* N on O's site with added H near the interface of amorphous SiO2 on amorphous InGaZnO4 (model 2), 1.8 Å into the amorphous SiO2 from interface 1: HSE06 (remark: one site in one model; the passivant doesn't stay bonded at the defect; not checked against measurements) H binding energy relative to interstitial H 5.0 Å into a-SiO2, positive if bound, E_F at the VBM of a-InGaZnO4 0.39 eV
* elementary step CH3CH2CH2* + * → CH3CH2CH* + H* on C54-TiSi2(111) with Si termination: optB88-vdW//rev-vdW-DF2 (remark: the same calculation in rev-vdW-DF2 missed its lab check) intrinsic activation energy of the surface step, from the adsorbed reactant 0.91 eV
* *SiH2N(C(CH3)(NCH3))(CH3) → *Me-amd + *SiH2 on RuSi(110) (CsCl type, Ru/Si-term.), Me-amd: N,N'-dimethylacetamidinate: RPBE//rev-vdW-DF2 (remark: not checked against measurements) energy of reaction with all species adsorbed separately 0.42 eV
* isolated system of one neutral germanium atom and one neutral palladium atom, lowest-energy state found, with respect to the isolated atoms: scalar-relativistic r²SCAN (remark: not checked against measurements) two-body interaction energy at 0.3 Å separation 9154.5 eV, two-body interaction energy at 0.35 Å separation 6111.8 eV, two-body interaction energy at 0.4 Å separation 4265.6 eV, two-body interaction energy at 0.45 Å separation 3081.6 eV, two-body interaction energy at 0.5 Å separation 2198.5 eV, two-body interaction energy at 0.6 Å separation 1165.2 eV